RPBE on rescaled PBEsol geometries predicts that the step running along the [-12-10] direction on the (10-10) facet of Ru (ruthenium) (P6<sub>3</sub>/mmc) (vicinal surface: (20-21), unreconstructed, step height: one layer, terrace width: 8.5 Å, terrace termination: short d<sub>12</sub>, edge termination: lowest PBEsol energy, min. CN: 8 (Ru)) (remark: the same calculation in r2SCAN+rVV10 missed its lab check) has a step energy per repeat unit along the edge of 224 meV and an E<sub>step</sub> per unit length of 82.1 meV/Å.

PBEsol predicts that the open step edge parallel to [11-2] between (111) terraces of Ir (iridium) (Fm-3m) (unreconstructed, monatomic step, from vicinal (354), terrace width 10.8 Å) (remark: the same calculation in r2SCAN+rVV10 missed its lab check) has a step energy per repeat unit along the edge of 1412 meV and an E<sub>step</sub> per unit length of 300.6 meV/Å.

RPBE on rescaled PBEsol geometries gives the step running along the [010] direction on the (100) facet of Cu (copper) (Fm-3m) (unreconstructed, monatomic step, from vicinal (501), terrace width 8.9 Å) (remark: the same calculation in r2SCAN+rVV10 missed its lab check) a step energy per repeat unit along the edge of 233 meV and an E<sub>step</sub> per unit length of 63.3 meV/Å.

r2SCAN+rVV10 on rescaled PBEsol geometries gives the step along [011] on the Al-ended (100) surface of RuAl (Pm-3m) (unreconstructed, one layer high, from the vicinal (2 -1 1) surface with terraces 4.2 Å wide, second lowest-energy edge termination in PBEsol at midway chemical potentials, whose least coordinated atom is Al with 4 neighbours, with 1 more Al atom per period than the crystal and its terraces would have) (remark: this method missed its lab check) a step energy per repeat unit at the midpoint of the pure-element chemical potential limits of 2074 meV, a formation energy per unit length of step edge (chemical potentials centered between the pure-element bounds) of 491.9 meV/Å, an E<sub>step</sub> per period (Ru-rich, μ_Ru = μ of pure Ru) of 2774 meV and an E<sub>step</sub> per period (Al-rich, μ_Al = μ of pure Al) of 1373 meV.

PBEsol predicts that the open step edge parallel to [11-2] between (111) terraces of Al (aluminum) (Fm-3m) (unreconstructed, monatomic step, from vicinal (354), terrace width 11.4 Å) (remark: the same calculation in r2SCAN+rVV10 missed its lab check) has a step energy per repeat unit along the edge of 490 meV and an E<sub>step</sub> per unit length of 99.6 meV/Å.

LDA on rescaled PBEsol geometries gives the [011]-oriented step edge on the aluminum-terminated (100) face of NiAl (nickel monoaluminide) (Pm-3m) (unreconstructed, stoichiometric single-layer step, from vicinal (2 -1 1) with terrace width 4.0 Å, most stable edge termination in PBEsol at midpoint chemical potentials, its lowest-coordinated atom being 6-fold coordinated Al) (remark: the same calculation in r2SCAN+rVV10 missed its lab check) a step energy per repeat unit along the edge of 485 meV and an E<sub>step</sub> per unit length of 120.9 meV/Å.

RPBE on rescaled PBEsol geometries gives the open step edge parallel to [1-100] between (0001) terraces of Co (cobalt) (P6<sub>3</sub>/mmc) (unreconstructed monolayer-high steps modeled by a (11-28) vicinal slab with 4.9 Å terraces, mean value for the two steps that alternate) (remark: the same calculation in r2SCAN+rVV10 missed its lab check) a step energy per repeat unit along the edge of 738 meV and an E<sub>step</sub> per unit length of 169.4 meV/Å.

r2SCAN+rVV10 on rescaled PBEsol geometries predicts that the close-packed A-type step (square microfacet) on the N-terminated (111) surface of TiN (titanium nitride) (Fm-3m) (stepped (335) surface, 9.5 Å terraces separated by unreconstructed monolayer-high steps, edge termination favored by PBEsol at the middle of the chemical potential range, least coordinated site N with 3 neighbors, 0.33 N atoms per period short of the bulk-plus-terrace count) (remark: this method missed its lab check; the unreconstructed terrace may be unstable against steps) has a step energy per repeat unit at the midpoint of the pure-element chemical potential limits of -664 meV, a formation energy per unit length of step edge (chemical potentials centered between the pure-element bounds) of -221.6 meV/Å, an E<sub>step</sub> per period (Ti-rich, μ_Ti = μ of pure Ti) of -1345 meV and an E<sub>step</sub> per period (N-rich, μ_N = μ of pure N) of 18 meV.

r2SCAN+rVV10 on rescaled PBEsol geometries predicts that the step running along the [3-31] direction on the (110) facet of WSi<sub>2</sub> (tungsten disilicide) (C11b structure, unreconstructed, one layer high, from the vicinal (3 2 -3) surface with terraces 5.7 Å wide) (remark: this method missed its lab check) has a step energy per repeat unit along the edge of 1170 meV and an E<sub>step</sub> per unit length of 149.1 meV/Å.